{"formula": "LiInSi2O6", "sg": "C2/c", "case": "Zn substituting for In, 1 in 4", "xc": "DFT (r2SCAN)", "total magnetic moment per cell [μ_B]": 1, "maximum spin magnetic moment on a single atom [μ_B]": 0.239}
{"formula": "Ta2Cr", "sg": "I4/mmm", "case": "(001) surface, 14.5 Å film", "xc": "HISS", "remark": "doubtful: it includes the strain energy of another functional's geometry", "E_surf [J/m2]": 2.50}
{"formula": "B1 indium(II) selenide", "case": "Sc atom occupying an In lattice site (ScIn), 1 out of 16", "xc": "DFT (r2SCAN)", "lattice parameter a [Å]": 5.868, "mean distance between the dopant and its 6 nearest neighbours [Å]": 2.762, "volume change per atom [%]": 0.180}
{"formula": "NpCuPO", "sg": "P4/nmm", "xc": "hybrid DFT (HSE06)", "maximum spin magnetic moment on a single atom [μ_B]": 2.667}
{"formula": "ZrWMoN2", "sg": "Cc", "case": "(010) surface, 10.4 Å film", "xc": "r2SCAN+SOC", "density of states N(E) averaged over approximately EF ± 0.2 eV [states/eV per atom]": 0.429}
{"formula": "Cd3Hg3SeTe5", "sg": "Pmm2", "xc": "hybrid DFT (HSE06)", "calculated largest gap near EF [eV]": 0.649, "calculated energy gap between occupied and unoccupied states [eV]": 0.649}
{"formula": "TaCrAlC (10-10)", "sg": "P63mc", "case": "7.7 Å slab", "xc": "DFT (r2SCAN)", "remark": "doubtful: differences from other cells or methods may come from unequal k-meshes, smearings or other settings", "maximum spin magnetic moment on a single atom [μ_B]": 2.732}
{"formula": "Cu2HgSiS4", "sg": "I-42m", "xc": "MACE-MPA-0 (machine-learned potential)", "mean atomic volume [Å³/atom]": 19.8}